1. Hf6AuAs2 (space group P-62m): r2SCAN shortest Hf–Au distance 2.69 Å, shortest Hf–As distance 2.79 Å
2. hexagonal Ti₃Ni₂IrAl₃ (space group No. 189): r2SCAN shortest Ni–Al distance 2.53 Å, shortest Ir–Al distance 2.55 Å, shortest Ti–Ni distance 2.66 Å
3. tetragonal CaMnPd₆ (space group No. 123): r2SCAN shortest Mn–Pd distance 2.74 Å, smallest palladium–palladium separation d_min 2.74 Å, shortest Ca–Pd distance 2.83 Å
4. monoclinic Sr₄P₂BrCl (space group No. 10): r2SCAN+rVV10 shortest Sr–P distance 2.98 Å, shortest Sr–Cl distance 3.26 Å, shortest Sr–Br distance 3.28 Å
5. trigonal CeNiUO₆ (space group No. 163): r2SCAN+U shortest Ni–O distance 2.08 Å, shortest U–O distance 2.08 Å, shortest Ce–O distance 2.28 Å
6. orthorhombic Cu₆AlSn (space group No. 25): r2SCAN smallest copper–copper separation d_min 2.53 Å, shortest Cu–Al distance 2.58 Å, shortest Cu–Sn distance 2.67 Å
7. CrPt12In3 (space group P4/mmm): r2SCAN shortest Cr–Pt distance 2.73 Å, smallest platinum–platinum separation d_min 2.73 Å, shortest Pt–In distance 2.82 Å
8. orthorhombic Au₄Ga₄Sn₃ (space group No. 71): r2SCAN shortest Au–Ga distance 2.60 Å, shortest Au–Sn distance 2.94 Å, smallest tin–tin separation d_min 3.04 Å
9. orthorhombic Nb₃Fe₄B₇ (space group No. 63): r2SCAN smallest boron–boron separation d_min 1.76 Å, shortest Fe–B distance 2.05 Å, shortest Nb–B distance 2.38 Å
10. rhombohedral Tl₂CaPbI₆ (space group No. 146): r2SCAN+rVV10 shortest Ca–I distance 3.10 Å, shortest Pb–I distance 3.19 Å, shortest Tl–I distance 3.46 Å
11. RbAuC2 (space group P4/mmm): r2SCAN smallest carbon–carbon separation d_min 1.24 Å, shortest Au–C distance 1.98 Å, shortest Rb–C distance 3.24 Å
12. orthorhombic LiTa₆O₁₅ (space group No. 26): r2SCAN shortest Ta–O distance 1.85 Å, shortest Li–O distance 1.98 Å